Simulation summary

LDA predicts that Co2AuSi2 (P4/mbm) (remark: doubtful: it includes the strain energy of another functional's geometry) has an E_f of -0.42 eV/atom.